We ran DFT-r2SCAN on BaNiO3 (P63mc) (+1.5% uniaxial deformation along [11-20]) (remark: doubtful) and found that its lowest zone-center optical phonon frequency (negative if imaginary) is 29.70 cm⁻¹, its mean clamped-ion dielectric constant is 5.522 and its directionally averaged long-wavelength refractive index is 2.350.
We ran PET-OMat-S (machine-learned potential) on KAuTe2 (P4/mbm) and found that its lowest zone-center optical phonon frequency (negative if imaginary) is 15.42 cm⁻¹, its κl,avg (300 K) is 0.879 W/m-K, its κL perpendicular to c at 300 K is 0.234 W/m-K, its lattice contribution to the c-axis thermal conductivity at 300 K is 2.168 W/m-K and its orientation-averaged phonon thermal conductivity at 300 K for isotopically pure material is 0.882 W/m-K.
When CaAl2Se4 (I422) is calculated with DFT-r2SCAN, the lowest zone-center optical phonon frequency (negative if imaginary) is 60.41 cm⁻¹, the κl,avg (300 K) is 1.741 W/m-K, the κL perpendicular to c at 300 K is 0.921 W/m-K, the lattice contribution to the c-axis thermal conductivity at 300 K is 3.381 W/m-K and the orientation-averaged phonon thermal conductivity at 300 K for isotopically pure material is 1.765 W/m-K.
We ran MACE-MPA-0 (machine-learned potential) on Ga2BiSbO8 (Immm) (lattice fixed to that of Al2BiSbO8) and found that its lowest zone-center optical phonon frequency (negative if imaginary) is 68.94 cm⁻¹.
We ran EAM (force field) on PtAu3 (C2/m) (+1.2% biaxial strain in the (001) plane) and found that its lowest zone-center optical phonon frequency (negative if imaginary) is 43.34 cm⁻¹.
We ran DFT-r2SCAN on Sr2MgSb2 (Cmc21) and found that its lowest zone-center optical phonon frequency (negative if imaginary) is 60.37 cm⁻¹, its κl,avg (300 K) is 2.016 W/m-K and its orientation-averaged phonon thermal conductivity at 300 K for isotopically pure material is 2.029 W/m-K.
We ran DFT-PBEsol on La2CuZnSi2 (P-6m2) and found that its lowest zone-center optical phonon frequency (negative if imaginary) is 91.67 cm⁻¹, its phonon-limited basal-plane resistivity at 300 K is 110.5 μΩ·cm, its phonon-limited resistivity along the c axis at 300 K is 549.8 μΩ·cm, its electron-phonon interaction constant lambda is 1.043 and its electronic MFP λe (T = 300 K) is 1.504 nm.
When Mg2Hg2ZnSe5 (R3m) is calculated with PET-OMat-S (machine-learned potential), the lowest zone-center optical phonon frequency (negative if imaginary) is 19.93 cm⁻¹, the κl,avg (300 K) is 1.791 W/m-K, the κL perpendicular to c at 300 K is 2.182 W/m-K, the lattice contribution to the c-axis thermal conductivity at 300 K is 1.009 W/m-K and the orientation-averaged phonon thermal conductivity at 300 K for isotopically pure material is 1.817 W/m-K.
When L12 Ag3In is calculated with DFT-HSE06, the lowest zone-center optical phonon frequency (negative if imaginary) is 91.11 cm⁻¹.
When TaNb2W2Mo (Cmmm) is calculated with DFT-r2SCAN, the lowest zone-center optical phonon frequency (negative if imaginary) is 61.54 cm⁻¹.
When XeF2 (I4/mmm) (at 4 GPa) is calculated with vdW-DF3-opt1, the lowest zone-center optical phonon frequency (negative if imaginary) is 170.8 cm⁻¹.
We ran DFT-r2SCAN on Rb2TeS2 (Cmc21) (+3% (001) biaxial strain, out-of-plane dimension fixed) and found that its lowest zone-center optical phonon frequency (negative if imaginary) is 34.63 cm⁻¹, its mean clamped-ion dielectric constant is 4.341 and its directionally averaged long-wavelength refractive index is 2.084.
We ran DFT-PBEsol on YAuIn5 (P4/mmm) and found that its lowest zone-center optical phonon frequency (negative if imaginary) is 52.79 cm⁻¹, its phonon-limited basal-plane resistivity at 300 K is 18.65 μΩ·cm, its phonon-limited resistivity along the c axis at 300 K is 27.60 μΩ·cm, its electron-phonon interaction constant lambda is 0.555 and its electronic MFP λe (T = 300 K) is 7.121 nm.
When Ca2OsO6 (P-3) is calculated with DFT-PBEsol, the lowest zone-center optical phonon frequency (negative if imaginary) is 104.3 cm⁻¹.
We ran DFT-HSE06 on RbKSb2S4 (C2) ((001) in-plane biaxial strain of -0.8%) and found that its lowest zone-center optical phonon frequency (negative if imaginary) is 41.84 cm⁻¹.
When Mg4TaVAs6 (Cm) is calculated with DFT-r2SCAN, the lowest zone-center optical phonon frequency (negative if imaginary) is 45.95 cm⁻¹.
When MgZnSi2Sb3P (P1) is calculated with PET-MAD-S 1.6+D3(BJ) (machine-learned potential), the lowest zone-center optical phonon frequency (negative if imaginary) is 59.73 cm⁻¹.
We ran DFT-PBEsol on CoPt2Ni (P2/m) ((001) in-plane biaxial strain of +2.4%) and found that its lowest zone-center optical phonon frequency (negative if imaginary) is 74.74 cm⁻¹.
We ran DFT-PBEsol on BaMg2AgZn (I4mm) and found that its lowest zone-center optical phonon frequency (negative if imaginary) is 84.70 cm⁻¹, its phonon-limited basal-plane resistivity at 300 K is 19.66 μΩ·cm, its phonon-limited resistivity along the c axis at 300 K is 21.99 μΩ·cm, its electron-phonon interaction constant lambda is 0.437 and its electronic MFP λe (T = 300 K) is 7.178 nm.
When Sn4TiS4Se6 (P3m1) is calculated with SevenNet-l3i5+D3(BJ) (machine-learned potential), the lowest zone-center optical phonon frequency (negative if imaginary) is 14.05 cm⁻¹.
We ran CHGNet 0.3.0 (machine-learned potential) on PbSnTe2 (R3m) (+1.2% uniaxial deformation along [1-100]) and found that its lowest zone-center optical phonon frequency (negative if imaginary) is 13.85 cm⁻¹.
When Pd2Si (P4/nmm) is calculated with MACE-MPA-0 (machine-learned potential), the lowest zone-center optical phonon frequency (negative if imaginary) is 58.57 cm⁻¹.
We ran r2SCAN+rVV10 on MgSbO2F (P21/m) and found that its lowest zone-center optical phonon frequency (negative if imaginary) is 86.88 cm⁻¹.
We ran PET-OMat-S (machine-learned potential) on PdNiSn4 (P4/mmm) (at 4 GPa) and found that its lowest zone-center optical phonon frequency (negative if imaginary) is 63.87 cm⁻¹.